orthorhombic Se2TeZn3 [Imm2, no. 44] by r2SCAN+rVV10 => cell volume per atom 24 Å³/atom
orthorhombic AlFeSc [Amm2, no. 38] by r²SCAN => square root of the Fermi-surface average of v_F² 3.06 10⁵ m/s, ωp,a 2.08 eV, ωp,b 2.58 eV, ħω_p,c 2.41 eV
tetragonal Bi3O2S3 (001) surface [I4/mmm, no. 139] by r2SCAN+rVV10 => E_vac − E_VBM 4.7 eV
orthorhombic BaCdO2 [Pnma, no. 62] by HSE06 => computed lowest direct bandgap 2.36 eV
orthorhombic InRa2Se5Tm [Cmc21, no. 36], Cu at an interstitial site by r2SCAN+rVV10 (remark: 4f moments left out) => binding energy of an extra copper atom to the host lattice -1.32 eV, relaxation volume of one Cu interstitial 16.1 Å³, difference in total cell magnetic moment (with minus without one interstitial Cu atom) 0.00 μ_B
orthorhombic Cu2KSe4V [Ama2, no. 40] by r²SCAN => magnetic moment 0.0 μ_B/atom
tetragonal AuLaO [P4/nmm, no. 129] by HSE06 => computed band gap 0.4 eV
Bi2S2ICl [Pmm2], (012) surface by r2SCAN+D4 => γ_surf 0.2 J m⁻²